* gaseous Si(OSiH3)3: ωB97M-V//ωB97X-D3(BJ) 2S + 1 of the lowest-energy spin state 2
* gaseous Co(EtCp)⁺, cation of: (ethylcyclopentadienyl)cobalt: ωB97M-V//ωB97X-D3(BJ) ground-state 2S + 1 value 4
* gaseous TiH2Cl⁺, rearranged, cation of: chlorodihydridotitanium: ωB97M-V//ωB97X-D3(BJ) ground-state 2S + 1 value 3
* gaseous ZrCp(NH2)⁺, cation of: amido(cyclopentadienyl)zirconium: ωB97M-V//ωB97X-D3(BJ) ground-state 2S + 1 value 2
* gaseous MoO2(Me-amd)⁺, cation of: (N,N'-dimethylacetamidinato)dioxomolybdenum: ωB97M-V//ωB97X-D3(BJ) ground-state 2S + 1 value 1
* gaseous Ni(O2CH)2, name: bis(formato)nickel: ωB97M-V//ωB97X-D3(BJ) (remark: a ground state's spin is unsure) ground-state 2S + 1 value 3
* gaseous V(OMe)⁻, anion of: methoxovanadium: ωB97M-V//ωB97X-D3(BJ) ground-state 2S + 1 value 4
* gaseous Ni(O)H⁺, rearranged, cation of: hydridooxonickel: ωB97M-V//ωB97X-D3(BJ) ground-state 2S + 1 value 3
* gaseous MoO(NH2)2⁻, anion of: diamidooxomolybdenum: ωB97M-V//ωB97X-D3(BJ) ground-state 2S + 1 value 2
* gaseous Mo(CH2SiH2CH2SiH2N(CH3)2)(N(CH3)2)3: ωB97M-V//ωB97X-D3(BJ) 2S + 1 of the lowest-energy spin state 1
* gaseous VF3⁻, anion of: vanadium trifluoride: ωB97M-V//ωB97X-D3(BJ) ground-state 2S + 1 value 4
* gaseous VPh4: ωB97M-V//PBE0-D3(BJ) spin multiplicity of the lowest-energy spin state 2
* gaseous RhHCl2⁺, rearranged, cation of: dichlorohydridorhodium: ωB97M-V//ωB97X-D3(BJ) ground-state 2S + 1 value 4
* gaseous ZrH2Cl⁺, cation of: chlorodihydridozirconium: ωB97M-V//ωB97X-D3(BJ) ground-state 2S + 1 value 1
* gaseous WOBr2, name: dibromooxotungsten: ωB97M-V//ωB97X-D3(BJ) (remark: a ground state's spin is unsure) ground-state 2S + 1 value 3
* gaseous Pd(allyl)(hfac), hfac: hexafluoroacetylacetonato: ωB97M-V//PBE0-D3(BJ) spin multiplicity of the lowest-energy spin state 1